Compound & Case & Theory & H···O distance from the defect H atom to the nearest acceptor it points toward [angstrom] & O–H bond length at the defect [angstrom] \\
\hline
m-ZrO2 & hydrogen–oxygen defect pair (H_i–O_i), defect charge -1, C1 point symmetry & HSE06 at r2SCAN's lattice & 1.956 & 0.961 \\